DFT results

compound  space group  case  theory  absolute Seebeck coefficient S(T = 300 K) at doping level N = 1e+18 cm⁻³ [μV K⁻¹]  absolute Seebeck coefficient S(T = 300 K) at doping level N = 1e+19 cm⁻³ [μV K⁻¹]  absolute Seebeck coefficient S(T = 300 K) at doping level N = 1e+20 cm⁻³ [μV K⁻¹]  absolute Seebeck coefficient S(T = 300 K) at doping level N = 1e+21 cm⁻³ [μV K⁻¹]
BaVO2(AsO4)  P21/c  holes  HSE06+SOC  694  495  297  99
BaCl₂·H₂O  Pnma, #62  valence-band holes  HSE06+SOC  584  387  204  81